Computed values

Zn2SSe in P-6m2 was studied in revPBE, where its V/N equals 18.4 Å3/atom.